r²SCAN+rVV10 run on polar orthorhombic (Pca21) HfO2 with Ba on 3.12% of the cation sites and compensating vacancies on 1.56% of the O sites, stress-free, one quasi-random Hf31BaO63 cell, uniform polarization reversal through the tetragonal structure (remark: this method missed its lab check; real films switch at far lower fields) finished: Ec (intrinsic, max. path slope, forward) = 15.9 MV/cm, intrinsic Ec from the steepest slope of the path (backward) = 9.2 MV/cm
LDA run on w-GaN:In with In at 33.3% of cation sites, biaxially strained (0%) (0001) film, single Ga₃₂In₁₆N₄₈ SQS, coherent polarization reversal through the layered hexagonal phase (remark: the same calculation in r2SCAN+rVV10 missed its lab check; real films switch at far lower fields) finished: Ec (intrinsic, max. path slope, forward) = 41.5 MV/cm, intrinsic Ec from the steepest slope of the path (backward) = 42.5 MV/cm
r²SCAN+rVV10 run on orthorhombic Pca2_1 ZrO₂ with Al and Gd on 3.12% and 3.12% of the cation sites and compensating V_O on 1.56% of the O sites, zero stress, single Zr₃₀AlGdO₆₃ SQS cell, homogeneous polarization switching with polar and spacer layers interchanged (remark: this method missed its lab check; real films switch at far lower fields) finished: Ec (intrinsic, max. path slope, forward) = 6.7 MV/cm, intrinsic Ec from the steepest slope of the path (backward) = 4.9 MV/cm
LDA run on HfO₂ (polar orthorhombic Pca2₁) doped with Mg on 3.12% of the cation sublattice and charge-balanced by vacancies on 1.56% of O sites, film orientation (111), biaxial strain +3%, one Hf₃₁MgO₆₃ SQS, switching path: uniform, via tetragonal (remark: the same calculation in r2SCAN+rVV10 missed its lab check; the tetragonal structure is no minimum here, so the path may pass by others; real films switch at far lower fields) finished: Ec (intrinsic, max. path slope, forward) = 9.1 MV/cm, intrinsic Ec from the steepest slope of the path (backward) = 9.6 MV/cm